Calculated properties

* Ge1 Hf3 O8 in P-4m2, tetragonal: HSE06@PBE calculated Eg 6.13 eV